HSE run on orthorhombic HfSe₄V (No. 65), under uniaxial strain of +2% in the [100] direction (remark: doubtful: the run may have ended in a false, metastable or unconverged electronic or spin state) finished: net magnetic moment μ = 0.2 μB/atom
WC run on CrTaC2 (P4/mmm) finished: net magnetic moment μ = 0.5 μB/atom
WC run on orthorhombic CoMnNiPd (No. 25), (010)-plane biaxial strain: +2%, cell clamped out of plane finished: net magnetic moment μ = 1.6 μB/atom
GGA-PBEsol run on monoclinic MnNi₂Zr (No. 6), constrained to the ZrTiNi₂ lattice finished: net magnetic moment μ = 0.9 μB/atom
GGA-PBEsol run on tetragonal Ba₂CeMoSe₆ (No. 123) (remark: doubtful) finished: net magnetic moment μ = 0.2 μB/atom
GGA-PBEsol run on orthorhombic CrNbTe₄ (No. 65) finished: net magnetic moment μ = 0.4 μB/atom
AM05 run on trigonal CoFePd (No. 156), uniaxial strain ∥ [0001]: +2%, transverse dimensions constant finished: net magnetic moment μ = 1.6 μB/atom
GGA-PBE run on orthorhombic CoLi₄Tl (No. 69) finished: net magnetic moment μ = 0.2 μB/atom